Simulation summary

PrIr3B2 (#191) / r²SCAN+rVV10 / density 15.02 g/cm3 / energy relative to competing phases 24 meV/atom / density of states at the Fermi level 0.19 per eV per atom